Computed values

Within LAK on r2SCAN geometries, a Ga atom (neighbours O at 1.89, 1.97, 1.98 and 2.04 Å; H at 1.57 Å; nearest metal Zn at 2.67 Å; 1.57 Å from the defect) at interstitial H (charge -1; as H on metal; nearest metals Ga at 1.6 Å, In at 2.5 Å, In at 2.8 Å, In at 3.1 Å and Ga at 3.2 Å) in am-InGaZnO4 (remark: such values missed their lab check; a learned potential made the glass; usually not the lowest form at this charge) is found to have a quadrupole coupling C_Q of ⁷¹Ga of -27.9 MHz and a field-gradient asymmetry η of 0.55.